First-principles data

Compound, Space group, Theory, Result
trigonal HgZnPdF6 (mercury zinc palladium fluoride), P-31c, hybrid DFT (HSE06), theoretical least direct gap 3.19 eV
C16H15ClN2OS, P-1, r²SCAN+rVV10, nearest neighbours (H–N) 1.02 Å; nearest neighbours (C–H) 1.08 Å; nearest neighbours (C–O) 1.23 Å; nearest neighbours (C–N) 1.33 Å; nearest neighbours (C–C) 1.38 Å; nearest neighbours (C–S) 1.67 Å